Formula & Space group & System & Method & Remark & Mean bond length between the Al site and its 2 nearest neighbours [Å] \\
\hline
Al2YLa & Amm2, no. 38 & cell parameters taken from LaYGa2 & DFT (r2SCAN) & doubtful: two programs disagree under PBEsol & 2.600 \\